PbZr3O7(100) surface (space group P2_1/m, monoclinic), O termination above ZrO, from the bulk band edges / r2SCAN / electron affinity (EA): 2.39 eV
Y4N2S3 (space group Pnnm, orthorhombic), substitutional magnesium impurity at the yttrium site, site 4g at 0.21 0.44 0 / r2SCAN with HSE06 band edges (remark: further charges may be stable) / photoluminescence linewidth at 300 K for recombination of a conduction-band electron with the defect in charge state 0: 0.48 eV
La4As2O3S6(100) surface (space group Iba2, orthorhombic), AsS termination above S, S and La / r2SCAN / specific surface energy: 0.59 J/m2
TiCr3Al2C2(0001) surface (space group P3m1, trigonal), Al termination above Cr and C / r2SCAN / electron work function: 4.36 eV
ZnMnAl4Se8(100) surface (space group P-4, tetragonal), 2 Se (out of 3 Se) termination above MnAl2, from the bulk band edges / HSE06 / electron affinity (EA): 4.06 eV
In2Se3 (space group Imm2), Dy on In's site, in the growth that favours it most / r2SCAN+rVV10 with HSE06 band edges / formation energy ΔEf with the Fermi level at the center of the bandgap: 1.49 eV
Ca2Al2Hf2O9 (space group Pbcn, orthorhombic), vacant oxygen site, site 8d at 0.01 0.23 0.93 / r2SCAN with HSE06 band edges (remark: further charges may be stable) / number of unpaired electrons (q = +2): 0.00 / number of unpaired electrons (q = 0): 0.00 / number of unpaired electrons (q = -1): 1 / number of unpaired electrons (q = -2): 0.00
ordered Mg0.75Zn0.25S (space group P-43m, cubic), neutral vacant sulfur site, S-rich / r2SCAN / formation enthalpy: 4.53 eV